Simulation summary

AlBN2 (P-6m2)
functional: PBE+D3(BJ)
a: 2.868 Å
unit-cell edge length c: 6.827 Å
ρ: 2.246 g cm⁻³
mean nearest-neighbour (NN) spacing: 1.656 Å
smallest first-neighbour distance of aluminum: 1.656 Å
d_max from Al to its first coordination shell: 1.656 Å

GaInSe2 (R3m, no. 160), +4.5% uniaxial strain along [1-100]
functional: PBEsol+D3(BJ)
atomic volume: 25.5 Å3/atom